Calculated properties

* N2RuTa (P-6): DFT-PBEsol volume per atom 11 Å^3/atom